Simulation summary

[LDA] rutile tin(IV) oxide, biaxially strained by +3% in the (001) plane: calculated bandgap = 0.9 eV [observed: SnO2 (P42/mnm): band gap 3.6 eV (n-type)]
[GGA-PBEsol] rhombohedral Li₃Ni₃TeO₈ (R3̄m, #166), biaxially strained by -2.4% in the (0001) plane: calculated bandgap = 0.0 eV
[LAK] trigonal HgCd₂S₂Se (P3m1, #156), biaxially strained by -0.8% in the (0001) plane: cell volume per atom = 28 A^3/atom
[PBE+D3(BJ)] monoclinic In₃GaTe₂Se₂ (Cm, #8), uniaxial [100] strain of -1.5%, laterally clamped: total energy per atom referenced to zero strain = 0.947 meV/atom, stress along the uniaxial loading direction (positive for tension) = -0.472 GPa
[LDA] trigonal MoC (molybdenum monocarbide) (P3m1, #156): lattice constant a = 3.505 angstrom, c lattice constant = 21.51 angstrom, mass density = 7.832 g cm⁻³, mean nearest-neighbor separation = 2.027 angstrom, min. NN distance for Mo = 2.024 angstrom [observed: MoC (phase not stated): density 8.48 g/cm³ (pycnometry)]
[PW91] tetragonal SrCaTi₂O₆ (P4/mmm, #123): cell volume per atom = 12 A^3/atom
[GGA-PBE] rhombohedral BaNb₃O₆ (R3m, #160), ε_[0001] = -0.5%, uniaxial: density of electronic states g(E) within roughly 0.2 eV on either side of the Fermi level = 0.322 states/eV per atom
[GGA-PBEsol] tetragonal Ag₆InSn (P4/mmm, #123), ε_[001] = +1%, uniaxial: average Poisson strain = -0.442 %
[PET-MAD-S 1.6 (machine-learned potential)] monoclinic Sn₂Ge₃Te₅ (Cm, #8): cell volume per atom = 30 A^3/atom
[GGA-PBE] rhombohedral TlInP₂ (R3m, #160): lowest Γ-point phonon frequency excluding acoustic modes (imaginary reported as negative) = 43.15 1/cm
[r²SCAN] trigonal Al₃SbAs₂ (P3m1, #156): electron effective mass m* = 0.33 m_e
[GGA-PBEsol] CuAu-ordered Ga₂PAs (P4̄m2, #115): compression modulus = 77 GPa